First-principles data

compound; case; method; Zr–N(leaving group) distance [angstrom]; d(Zr–F) of the forming bond [angstrom]; angle between the forming bond and the leaving-group bond [degrees]
first transition state in the aqueous cleavage of the Zr-N bond of Zr(OH)3-NHZr(OH)3 (a cluster model of the oxidised surface of a nitride of Zr) by HF2⁻; "3 further explicit waters, etchant at 1 mol/L, a path on which the metal first binds the new group; at this point: Zr-F forms"; B3LYP-D4/C-PCM; 2.231; 3.011; 82